DFT results

crystal  space group  case  functional  remark  result
the gas-phase oxidative addition PtCl2(CO) + NH3 → PtH(NH2)Cl2(CO)  -  -  r²SCAN-D4//ωB97X-D3(BJ)  the same calculation in ωB97M-V missed its lab check on transition metals' reaction enthalpies  reaction enthalpy at 298 K 5.8 kJ/mol
anatase TiO2 supercell of 16 formula units with 2 Ti replaced by Gd and 1 O vacancy  -  minimum-energy configuration among those examined, symmetry P1, at zero applied stress, ideal anatase axes ordered a ≤ b  DFT (PBEsol)  not checked against measurements; the anatase cell is probably only metastable; the cell is polar, so this may be a frozen ferroelectric's response; includes local shifts around the defects  ionic polarization from formal charges 6.4 μC/cm²
gaseous SnCl3(OEt)  -  -  PBE0-D3(BJ)  -  shortest Sn-Cl distance (centre to ligand) 2.288 Å; longest Sn-Cl distance (centre to ligand) 2.299 Å; Sn-O distance (centre to ligand) 1.933 Å; intrinsic atomic orbital charge on the central Sn 1.44 e; Bader charge on the central Sn 2.17 e
Si0.5Ge0.5(100)-2×1 with one H per dimer atom, post-replacement of 4.9 H/nm² with Cl  -  removal of one surface atom as SiCl(g), simulation cell with a 1.23 nm² cross-section parallel to the surface  HSE06//r²SCAN+rVV10  not checked against measurements; an upper bound; one random arrangement of the alloy  removal energy (at the easiest site found, with any ligands taken from the surface) 5.34 eV
Pca2_1 Hf0.5Zr0.5O2 (001) slab in vacuum (6 cation layers)  -  H2O coverage of 1 per 26 Å² on each side, polar axis along [001], Hf and Zr on alternating planes, faces identified by the as-cut polarization  r²SCAN on r²SCAN+rVV10 geometries  the same calculation in r2SCAN+rVV10 missed its lab check; the film left that phase as it relaxed, and what it became depends on the search; rough, as the bare film leaves this phase  energy change from the bare film (per H2O taken up, negative if favorable) -1.777 eV
fluorine incorporated in place of oxygen in a low-density amorphous InGaZnO4 network (mass density 5.24 g/cm³)  -  EF = CBM, chemical-potential references ½F2, ½O2  HSE06 (relaxed in HSE06)  a learned potential made the glass; not checked against measurements  standard deviation over sites of the formation energy (charge +1) 0.27 eV
a-SiO2 in the dried state (surface concentration of free OH: 1.4/nm²) with Si sites that are strained and exposed  -  GeCl4 adsorbed, cell footprint 1.45 nm²  transition-state theory on optB88-vdW//r²SCAN+rVV10  not checked against measurements; one patch of a glass that a learned potential made; the slab has a lower form  Arrhenius activation energy of molecular desorption (250 °C) 0.63 eV; log10 of the rate constant of molecular desorption in s⁻¹ (150 °C) 8.5; log10 of the rate constant of molecular desorption in s⁻¹ (250 °C) 9.9; log10 of the rate constant of molecular desorption in s⁻¹ (350 °C) 10.9; log10 of the rate constant of molecular desorption in s⁻¹ (450 °C) 11.6
Pca2₁ HfO2 with 3.12% Mg on cation sites, compensated by vacancies on 1.56% of O sites  -  (111) film, -2% biaxial strain, one Hf31MgO63 SQS, lowest-barrier unconstrained switching path found, 32 f.u.  DFT (PBEsol)  not checked against measurements  switching barrier 26.9 meV per formula unit
regular In-O bonding site near the all-amorphous interface of HfO2 on In3GaZn2O8  -  2.3 Å into the amorphous In3GaZn2O8 from interface 1, total charge 0, reaction: among the atoms of In-O + HF, a step that breaks O-H and forms O-H  RPBE  one path at one site in one model; not checked against measurements  energy of the initial state relative to the neutral site alone and HF in the gas 0.60 eV; energy of the final state relative to the neutral site alone and HF in the gas 0.94 eV
gaseous NbFCl3  -  name: trichlorofluoroniobium  ωB97M-V without VV10//ωB97X-D3(BJ)  -  dipole moment 0.66 D
hexagonal intermetallic LaMgAg  P-62m  r²SCAN geometry  r²SCAN + SOC + Boltzmann transport with a constant mean free path  the same calculation in r2SCAN missed its lab check  apparent carrier density from the size of the mean Hall coefficient at 295 K 3.23 ×10²² cm⁻³; Hall mobility at 295 K per nm of mean free path 1.14 cm²/(V s)
Ru(0001)/β-Si3N4(0001) CSL heterointerface containing H  -  ground-state interstitial site, one solute per 1.58 nm² of interface, 25:3 surface-cell match, rotation angle 30°, Si3N4 under 2.6% and 2.6% in-plane strain  DFT (r2SCAN)  not checked against measurements; an idealized interface, with no sites tried inside the Si3N4  segregation energy from an interstitial site in bulk Ru (negative if bound) -0.70 eV